Calculated properties

According to r2SCAN, tetragonal Fe3NbV2 (space group P4/mmm) (remark: metallic, and in good metals electrons carry most of the heat) has a bulk over shear modulus of 1.69, a longitudinal sound speed of 5.57 km/s, a transverse sound speed of 3.20 km/s, a mean sound speed of 3.55 km/s, a Debye temperature of 447 K and a minimum lattice thermal conductivity of 1.2 W/(m K). According to r2SCAN, rhombohedral AlPPt6Sr2 (space group R-3m) (remark: metallic, and in good metals electrons carry most of the heat) has a bulk over shear modulus of 4.39, a longitudinal sound speed of 3.74 km/s, a transverse sound speed of 1.56 km/s, a mean sound speed of 1.77 km/s, a Debye temperature of 193 K and a minimum lattice thermal conductivity of 0.51 W/(m K). According to r2SCAN, cubic IrMgRuSi (space group F-43m) (remark: metallic, and in good metals electrons carry most of the heat) has a bulk over shear modulus of 2.02, a longitudinal sound speed of 5.90 km/s, a transverse sound speed of 3.22 km/s, a mean sound speed of 3.59 km/s, a Debye temperature of 453 K and a minimum lattice thermal conductivity of 1.2 W/(m K). At the r2SCAN+U level, Y2CoMnO6 (space group P21/c) shows a bulk over shear modulus of 2.22, a longitudinal sound speed of 7.21 km/s, a transverse sound speed of 3.82 km/s, a mean sound speed of 4.27 km/s, a Debye temperature of 572 K and a minimum lattice thermal conductivity of 1.7 W/(m K). According to r2SCAN, cubic CoFeSnTi (space group F-43m) (remark: metallic, and in good metals electrons carry most of the heat) has a bulk over shear modulus of 1.63, a longitudinal sound speed of 5.76 km/s, a transverse sound speed of 3.35 km/s, a mean sound speed of 3.71 km/s, a Debye temperature of 458 K and a minimum lattice thermal conductivity of 1.2 W/(m K). At the r2SCAN level, tetragonal La14MgSc (space group P4/mmm) (remark: metallic, and in good metals electrons carry most of the heat) shows a bulk over shear modulus of 1.68, a longitudinal sound speed of 2.77 km/s, a transverse sound speed of 1.59 km/s, a mean sound speed of 1.77 km/s, a Debye temperature of 161 K and a minimum lattice thermal conductivity of 0.31 W/(m K). According to r2SCAN, tetragonal Co2GaIr2Ti2Zn (space group P-4m2) (remark: metallic, and in good metals electrons carry most of the heat) has a bulk over shear modulus of 2.67, a longitudinal sound speed of 5.19 km/s, a transverse sound speed of 2.60 km/s, a mean sound speed of 2.91 km/s, a Debye temperature of 365 K and a minimum lattice thermal conductivity of 1.0 W/(m K). According to r2SCAN, cubic Al16Hf6Ni7 (space group Fm-3m) (remark: metallic, and in good metals electrons carry most of the heat) has a bulk over shear modulus of 1.38, a longitudinal sound speed of 6.21 km/s, a transverse sound speed of 3.77 km/s, a mean sound speed of 4.16 km/s, a Debye temperature of 506 K and a minimum lattice thermal conductivity of 1.3 W/(m K).